Formula, Space group, Functional, Calculated band gap E_g [eV]
Cs₂AuCdI, "P4/nmm, No. 129", r²SCAN, 0.00